Calculated properties

With PET-OMat-S (machine-learned potential), we obtain for SiO2 in P6222 (+1.5% biaxial strain in the (0001) plane) a strain energy of 2.925 meV/atom and an average in-plane stress (tensile positive) of 2.240 GPa.